## dissociation of adsorbed CH₃CH into CH₃C* and H* on Al-terminated NiAl(100)
RPBE//rev-vdW-DF2 results
reaction barrier measured from the adsorbed reactant: 1.45 eV

## the reaction Ir(cyclo[CCH2CH2CHCHCH2CH2CH])(EtCp)* → Ir(EtCp)* + cyclo[CCH2CH2CHCHCH2CH2CH]* on Ir(100)
optB88-vdW//rev-vdW-DF2 results
remark: the same calculation in rev-vdW-DF2 missed its lab check; an adsorbate's ring lies on the surface, and has nearly left its metal; the saddle has no imaginary mode on a rigid slab; the barrier may be too low, as DFT didn't follow the whole path
reaction barrier measured from the adsorbed reactant: 1.00 eV

## dissociation of SiH₃CH₃* into SiH₂CH₃* and H* on the Si-terminated (112) surface of tetragonal WSi₂ precovered with 14.5 Si/nm², surface cell area 1.24 nm²
rev-vdW-DF2 results
remark: this method missed its lab check on clean surfaces' barriers; the surface itself rearranges; the layer rearranges into a lower form than its reference; an adsorbed state may be short-lived; the search may have missed a lower arrangement of the layer
reaction barrier measured from the adsorbed reactant: 0.40 eV

## reaction Al(dmap)(CH3)2* → Al(dmap)(CH3)* + CH3* on Al-terminated Ni2Al3(10-11), dmap: 1-dimethylamino-2-propoxide
r2SCAN+rVV10//rev-vdW-DF2 results
remark: the same calculation in rev-vdW-DF2 missed its lab check; the saddle has no imaginary mode on a rigid slab
reaction barrier measured from the adsorbed reactant: 0.26 eV
E_TS relative to the gas-phase reactant: -1.37 eV

## Hf(NH)F₄(a) → Hf(NH)F₃(a) + F(a) on HfN(100)-Hf/N
r2SCAN+rVV10//rev-vdW-DF2 results
remark: the same calculation in rev-vdW-DF2 missed its lab check
reaction barrier measured from the adsorbed reactant: 1.39 eV

## the reaction Ru(dmbd)(CO)3* → Ru(CO)3* + dmbd* on Ru(0001) precovered with 3.8 NH per nm², 1.59 nm² cell, dmbd: 2,3-dimethylbutadiene
rev-vdW-DF2 results
remark: this method missed its lab check on clean surfaces' barriers; a ligand is bound by another atom than usual; a lower path may have been missed; only an estimate, as no saddle converged
reaction barrier measured from the adsorbed reactant: 1.83 eV

## the reaction Mo(N(CH3)2)4* → Mo(CH3NCH2)(N(CH3)2)3* + H* on Mo(321) precovered with 10.8 NH per nm², 1.67 nm² cell
RPBE//rev-vdW-DF2 results
remark: the reactant is unbound in this method, so this means little
reaction barrier measured from the adsorbed reactant: 1.43 eV

## cleavage of Si₃H₈* into SiH₃SiHSiH₃* + H* on a tetragonal MoSi₂(112) slab terminated by Si and pre-covered by 4.0 N(CH₃)₂ per nm², surface cell area 1.24 nm²
rev-vdW-DF2 results
remark: this method missed its lab check on clean surfaces' barriers
reaction barrier measured from the adsorbed reactant: 1.18 eV
activation barrier for the back reaction starting from separately adsorbed products: 1.26 eV
E_TS relative to the gas-phase reactant: 0.73 eV
difference in gas-referenced transition-state energy between the covered and clean surfaces (covered − clean): 0.90 eV

## the reaction CF2C(O)CC(CF3)O* → CF3C(O)CC(CF)O* + F* on Al/Cu-terminated θ-CuAl2(101)
RPBE//rev-vdW-DF2 results
remark: the surface itself rearranges
reaction barrier measured from the adsorbed reactant: 0.59 eV

## the reaction N2H4* → NH2NH* + H* on Rh(211) precovered with 1.7 (MeCp) per nm², 1.78 nm² cell
RPBE//rev-vdW-DF2 results
remark: the layer has a lower arrangement that the search missed
reaction barrier measured from the adsorbed reactant: 0.81 eV
activation barrier for the back reaction starting from separately adsorbed products: 1.24 eV

## Co(CH₂CHCH₂)(CO)₃* → Co(CH₂CHCH₂)(CO)₂* + CO* on the (100) face of CoSi, Co/Si-terminated, with 2.6 CH₂CHCH₂ nm⁻² preadsorbed, surface cell area 1.56 nm²
rev-vdW-DF2 results
remark: this method missed its lab check on clean surfaces' barriers; the barrier may be too high, as the path starts above the reactants' lowest state
reaction barrier measured from the adsorbed reactant: 0.90 eV

## CH₃CH(CH₂)CH₃ loss from adsorbed Al(CH₃CH(CH₂)CH₃)(EtCp) to give Al(EtCp)* + CH₃CH(CH₂)CH₃* on Al/Ru-terminated RuAl(110)
r2SCAN+rVV10//rev-vdW-DF2 results
remark: the same calculation in rev-vdW-DF2 missed its lab check; an adsorbate's ring lies on the surface, and has nearly left its metal; the slab's lower magnetic state isn't used
reaction barrier measured from the adsorbed reactant: 0.61 eV